Calculations on MgGe2O5 [P-1] with DFT-r2SCAN yield a ρ_calc of 5.116 g/cm³, a mean nearest-neighbour (NN) spacing of 1.817 Å, a lattice parameter a of 5.078 Å, a b of 5.496 Å, a c-axis length of 6.729 Å and an average nearest-neighbor distance around Mg (CN = 8) of 2.331 Å. With DFT-PBEsol, we obtain for AlBiO6Ti2 [R3] a ρ_calc of 6.478 g/cm³, a mean nearest-neighbour (NN) spacing of 1.973 Å, a lattice parameter a of 5.275 Å, a c-axis length of 13.65 Å and an average nearest-neighbor distance around Ti (CN = 6) of 2.040 Å.